Calculated properties

At the DFT-r2SCAN level, Ag2Ba2O5 [P4_2/m, tetragonal] shows a formation energy per atom of -1.41 eV atom⁻¹.
According to DFT-r2SCAN, GePa [P6_3/mmc, hexagonal] has a formation energy per atom of -0.38 eV atom⁻¹.
According to r²SCAN+rVV10, AlInMgTe4 [I-4, tetragonal] has a formation energy per atom of -0.65 eV atom⁻¹.
According to DFT-r2SCAN, NbS [P-6m2] has a formation energy per atom of -1.07 eV atom⁻¹.
According to DFT-r2SCAN, GeNi2PSr2 [Aem2, orthorhombic] has a formation energy per atom of -0.77 eV atom⁻¹.
According to DFT-r2SCAN, Ac2HfSe5 [Pnma, orthorhombic] has a formation energy per atom of -2.08 eV atom⁻¹.
According to DFT-r2SCAN, Cu11Sb3 [Amm2] has a formation energy per atom of 0.09 eV atom⁻¹.
According to DFT-r2SCAN, CsCu2S2 [I4/mmm, tetragonal] has a formation energy per atom of -0.70 eV atom⁻¹.
According to r²SCAN+rVV10, HgIO6Y [P312, trigonal] has a formation energy per atom of -1.32 eV atom⁻¹.
At the DFT-r2SCAN level, In3Ni [I4/mmm, tetragonal] shows a formation energy per atom of -0.13 eV atom⁻¹.
At the DFT-r2SCAN level, Al16Ni2Pd5Sc6 [I4/mmm, tetragonal] shows a formation energy per atom of -0.73 eV atom⁻¹.
At the r²SCAN+rVV10 level, KNaSr2Ru6As6 [P4mm] shows a formation energy per atom of -0.64 eV atom⁻¹.